DFT results

We ran r²SCAN on Pd2InSn2 [Pmmn] and found that its interband ε2 (0.5 eV) is 58, its interband ε2 (0.75 eV) is 42, its interband ε2 (1 eV) is 37, its interband ε2 (1.25 eV) is 36, its interband ε2 (1.5 eV) is 30 and its interband ε2 (2 eV) is 24. We ran r²SCAN on Ni4Zn5Ga [C2/m] and found that its energy of formation is -0.21 eV per atom. We ran r²SCAN on Ta3CoRu2 [Cmmm] and found that its sizes of spin moments (with spin-orbit coupling, Co) is 1.66 μB. When Fe6Ge2B [P-62m] is calculated with r²SCAN, the interband ε2 (3 eV) is 13 and the interband ε2 (5 eV) is 9.5. When FrPbI2Br [P4/mmm] is calculated with r²SCAN, the r2SCAN gap without the coupling is 1.64 eV. We ran r²SCAN on MgAl5 [P1] and found that its colour CIELAB (L*) is 97, its colour CIELAB (a*) is 0.00, its colour CIELAB (b*) is 0.00 and its colour CIELAB (C*) is 0.00. When EuY2F8 [Cm] is calculated with HSE06, the calculated band gap is 3.93 eV. When LuFeH5 [Cmcm] is calculated with r2SCAN shifted to the HSE06 gap, the refractive index at long wavelengths is 2.52, the electronic permittivity is 6.33, the refractive index at 589 nm is 2.65, the birefringence at long wavelengths is 0.089, the birefringence at 589 nm is 0.158 and the Abbe number is 13. We ran r²SCAN on Hf4Bi2AsP [P-3m1] and found that its states at the Fermi level per eV per atom of its element (Hf 5d) is 0.44, its states at the Fermi level per eV per atom of its element (Bi 6s) is 0.006, its states at the Fermi level per eV per atom of its element (Bi 6p) is 0.046, its states at the Fermi level per eV per atom of its element (As 4s) is 0.001, its states at the Fermi level per eV per atom of its element (As 4p) is 0.021 and its states at the Fermi level per eV per atom of its element (P 3p) is 0.020. When Sr3In2Sn4 [C2/m] is calculated with r²SCAN, the mean interband ε2 from 800 to 2500 nm is 19. When CoV5(PO4)6 [P1] is calculated with r2SCAN+U, the energy of formation is -2.43 eV per atom. We ran r²SCAN on Tb8CoGa3 [P63mc] and found that its mean Bader basin volume (Tb) is 21.2 Å³, its mean Bader basin volume (Co) is 29.0 Å³ and its mean Bader basin volume (Ga) is 34.2 Å³. We ran r²SCAN on La5ZnSi2 [I4/mcm] and found that its bulk modulus is 44 GPa. When KSc(SO4)2 [P-3m1] is calculated with r²SCAN, the distance to the next valence band is 0.00 eV. We ran r²SCAN on BiAuO2 [P21/m] and found that its elastic constant (C46) is -12.6 GPa. We ran r2SCAN+rVV10 shifted to the HSE06 gap on Lu2MgSe4 [Fd-3m] and found that its direct absorption at 589 nm is 0.00 per μm and its efficiency of an ideal solar cell 0.5 μm thick by direct absorption is 3.3 %.